First-principles data

## rocksalt thorium monophosphide
r²SCAN results
density: 8.64 g/cm³
energy above competing phases: -310 meV/atom
cohesive energy: 6.40 eV/atom
states at Fermi level: 0.60 per eV per atom
experiment: density 8.813 g/cm³ (X-ray), cohesive energy 1270 kJ/mol (heats of formation)